SrBe2PAs (space group I4mm), (100) surface, 3.7 Å film
functional: LDA
remark: doubtful: the cells may differ in a second way, such as a distortion that only some of them made, so their differences needn't come from the stated change
ionization energy: 4.69 eV

AlCo$_2$(100) slab (space group Cmmm), 8.0 Å thick layer
functional: r2SCAN
remark: doubtful
electron work function: 4.79 eV

MgCd4S3Se2 (space group R3m), (11-20) surface, 4.2 Å film
functional: PET-MAD-S 1.6 (machine-learned potential)
γ$_{surf}$: 0.37 J m⁻²

WTeO6 (space group R-3)
functional: r2SCAN
50th-percentile optical transition energy: 5.646 eV
formation energy referenced to the R-3c phases of TeO$_3$ and WO$_3$: 2.318 meV per atom

InCuRhNb(110) slab (space group F-43m), 6.7 Å thick layer
functional: vdW-DF3-opt2
electron work function: 4.64 eV

GaSr$_2$SiN (space group P2$_1$/m)
functional: r2SCAN
mean bond length at the Si site for 2-fold coordination: 2.413 Å

ZnCdMgSe$_3$(010) slab (space group Imm2), 8.3 Å thick layer
functional: PET-OMat-S (machine-learned potential)
γ$_{surf}$: 0.32 J m⁻²

Ag2CdSiSSe3 (space group Cm)
functional: TASK
computed maximum gap around the Fermi energy: 1.703 eV
computed highest occupied to lowest unoccupied eigenvalue gap: 1.703 eV

In$_3$HfTi$_{12}$ (space group Imm2)
functional: PET-OMat-S (machine-learned potential)
mean atomic volume: 18.4 Å^3/atom

AuNi$_3$O (space group Pm-3m), point defect Fe$_{Au}$, 1 out of 7
functional: r2SCAN+rVV10
ΔE$_{sub}$: 0.27 eV

ZnMn$_4$Ta (space group F-43m), point defect Zn$_{Ta}^{×}$, 24 atoms per supercell
functional: BLYP
spin polarisation of the electronic states near the Fermi level: 14.73 %

In$_2$ZnNiRh$_4$ (space group P4/mmm), point defect Sn$_{In}$ (site 2 of 2), with 12.5% tin
functional: PBEsol+DMFT
largest lasting magnetic moment of any d shell in the paramagnetic regime: 0.774 μ_B
maximum short-time (τ = 0) d-shell moment: 1.148 μ_B